Calculated properties

## polar orthorhombic (Pca21) HfO2 with Ba on 3.12% of the cation sites and compensating vacancies on 1.56% of the O sites, (111) film at -2% biaxial strain, one quasi-random Hf31BaO63 cell, single domain, axis 1 the long one and 3 along the polarization as counted from fluorite
DFT-LDA results
remark: not checked against measurements
piezoelectric coefficient e33: -2.16 C/m2
piezoelectric coefficient e31: -1.10 C/m2
piezoelectric coefficient e32: -1.77 C/m2
piezoelectric coefficient e15: -0.09 C/m2
piezoelectric coefficient e24: 0.66 C/m2

## native oxide of tungsten, modeled as amorphous WO3 with 4.1 OH per nm², reaction C2H5O* → C2H4O + H* at a full inhibitor layer of ethanol (bound by EtOH + OH* → C2H5O* + H2O; 3.4 per nm²), 1.46 nm² supercell
transition-state theory on r2SCAN+rVV10 results
remark: this method missed its lab check on layers' densities and losses; may be too low, as electrons probably enter the slab's coarsely sampled conduction band; one patch of a glass that a learned potential made; the loss may only thin the layer; with estimated vibrations
lg(r_net / s⁻¹) per site, competing pathways excluded, T = 150 °C: -18.4
lg(r_net / s⁻¹) per site, competing pathways excluded, T = 250 °C: -11.6
lg(r_net / s⁻¹) per site, competing pathways excluded, T = 350 °C: -7.1
lg(r_net / s⁻¹) per site, competing pathways excluded, T = 450 °C: -3.9

## hydroxylated monoclinic ZrO2(-111), with 4.5 bridging OH per nm², F atom (bonded to C; one of 6 alike) of intact adsorbed hexafluoroacetylacetone (enol), coverage 0.75 per nm²
r2SCAN ΔSCF on r2SCAN+rVV10 geometries results
remark: not checked against measurements; at best metastable, as a reacted form is lower; a bond of the surface opens
F 1s BE shift (ref. C-bonded F in Hhfac gas, 1.34 Å from its non-H neighbor): -1.70 eV
initial-state part of the F 1s shift (relative to F bonded to C in gaseous Hhfac, 1.34 Å from its heavy neighbour): -0.78 eV
final-state (screening) part of the F 1s shift (relative to F bonded to C in gaseous Hhfac, 1.34 Å from its heavy neighbour): -0.92 eV

## hydroxylated monoclinic HfO2(-111), with 2.3 terminal OH and 2.3 bridging OH per nm², surface Hf atom (bonded to 7 O; 1.6 Å below the adsorbate-free surface's top heavy atom) beside reacted SiMe3Cl (split into C3H9Si (on O) and Cl (on Hf)), coverage 0.76 per nm²
HSE06 ΔSCF on r2SCAN+rVV10 geometries results
remark: its lab check passed, but had no case like this; other products may be lower; less sure for a transition metal in a compound
Hf 4f7/2 core-level shift with respect to the substrate line: 0.23 eV

## Ru (0001), bare, reaction HfCl4 → HfCl3* + Cl* at a full inhibitor layer of butanal (bound by butanal → C4H7O* + ½ H2; 3.8 per nm²), less one molecule per cell,, A = 1.57 nm², P = 10 Pa
transition-state theory on rev-vdW-DF2//r2SCAN+rVV10 results
remark: not checked against measurements; from a constrained structure, not a true saddle; the inhibitors move aside, over an unknown barrier; with estimated vibrations
activation energy for reaction out of the adsorbed state from the Arrhenius equation at 250 °C: 0.23 eV
lg(k/s⁻¹) for the reaction starting from the adsorbed state, 250 °C: 10.9
log10 of the reverse rate constant in s⁻¹ at 250 °C: 8.3
log10 of the site-normalized forward reaction rate in s⁻¹ at 250 °C, treating the reaction as irreversible: 4.1

## amorphous Ga-Zn oxide (Ga:Zn = 1:5), Zn atom (neighbours O at 1.92, 1.96, 1.99 and 2.10 Å; nearest metal Zn at 2.79 Å; 4.49 Å from the defect) at an O vacancy (charge +1; the missing O was bonded to 1 Ga and 3 Zn; nearest metals Ga at 1.5 Å, Zn at 1.9 Å, Zn at 2.2 Å, Zn at 2.3 Å and Zn at 3.4 Å)
LAK on r2SCAN geometries results
remark: not checked against measurements; a learned potential made the glass; the isotropic part lacks core polarization; this form is never the stable one in HSE06
A_iso(⁶⁷Zn): 8.1 MHz
principal ⁶⁷Zn HFCC (smallest in magnitude): 6.9 MHz
intermediate-magnitude ⁶⁷Zn A-tensor principal component: 7.3 MHz
largest-magnitude principal component of the zinc-67 hyperfine interaction: 10.2 MHz

## amorphous InGaZnO4 of low density (4.75 g/cm³), Zn atom (neighbours O at 1.89, 1.92, 2.00 and 2.05 Å; nearest metal Ga at 2.99 Å), defect-free, quenched sample 5
LAK ΔSCF on r2SCAN geometries results
remark: not checked against measurements; a learned potential made the glass
Zn 2p core-level binding energy shift relative to the Zn average in the defect-free film: -0.20 eV

## the gas-phase dissociation RhCp(chd) → Rh(chd) + Cp, chd: 1,3-cyclohexadiene
B2GP-PLYP-D3(BJ)//ωB97X-D3(BJ) results
remark: not checked against measurements
BDE at 0 K: 4.97 eV